{"formula": "Ti₂CN", "sg": "I4₁/amd", "case": "Ga diffusing by the vacancy mechanism, ordered alloy, substitutional on the Ti site, paired with a Ti vacancy", "xc": "DFT (r2SCAN)", "Bader charge of Ga (in the lowest state) [e]": 1.54, "magnetic moment of Ga (in the lowest state) [μB]": 0, "relaxation volume (in the lowest state) [Å³]": -0.7, "shortest Ga-C distance (in the lowest state) [Å]": 2.06, "shortest Ga-N distance (in the lowest state) [Å]": 2.19}
{"formula": "4H-SiC", "case": "O interstitial defect complexed with Ga at the Si position, 4H polytype, charge +1, on the Si site with 4 C at 1.88 to 1.89 Å and the C site with 4 Si at 1.88 to 1.90 Å, atom: Ga with 3 C at 1.93 to 1.97 Å and 1 O at 2.08 Å, part of the defect", "xc": "DFT (r2SCAN)", "Bader charge of Ga (ground state) [e]": 1.30}